When a (010)-oriented marcasite-type FeSe2 surface (space group Pnnm) (11.6 Å film) is calculated with HSEsol (remark: doubtful), the calculated E_g^dir is 1.156 eV.

We ran DFT-LDA on Sn2BiSb3Te8 (space group Pm) and found that its ΔE_f is -0.17 eV atom⁻¹.

When aluminum at the lead position (AlPb) in antifluorite PbMg2 (25% Al) is calculated with revTPSS, the electronic density of states near the Fermi level (within about 0.4 eV) is 0.276 states/eV per atom.

We ran DFT-LDA on SnVNb2 (space group Ama2) (remark: doubtful: it includes the strain energy of another functional's geometry) and found that its ΔE_f is -0.10 eV atom⁻¹.